## perovskite-type BaZrO3, (001) film at +2% biaxial strain, space group Fmmm
PBEsol results
remark: not checked against measurements; its symmetry isn't settled
strain energy relative to the stress-free cell: 57.0 meV per formula unit
mean in-plane stress (positive if tensile): 6.2 GPa

## rutile TiO2 with 1 Zr for Ti in 8 formula units, (110) film clamped to the lattice of RuO2, space group P1
PBEsol results
remark: not checked against measurements; functionals give different space groups; for one orientation of the dopants
strain energy relative to the stress-free cell: 67.3 meV per formula unit
mean in-plane stress (positive if tensile): 0.9 GPa
strain imposed on the film's plane through the basal lattice constant (positive if tensile): -3.63 %
strain imposed on the film's plane through lattice constant c (positive if tensile): 3.79 %